Calculated properties

substitutional Si on the Hf site in the TiN(001)/m-HfO₂(010)/TiN(001) MIM stack, O-rich by 3.7 per nm², monoclinic HfO₂ region, 3.6 Å away from the last atomic plane of the electrode at interface 1, bonded to 6×O, 9.4×10¹³ cm⁻²; PBEsol (remark: one site in one model; includes a wider rearrangement of the stack; not checked against measurements); formation energy at the electrode Fermi level, referenced to Si and hcp Hf 2.52 eV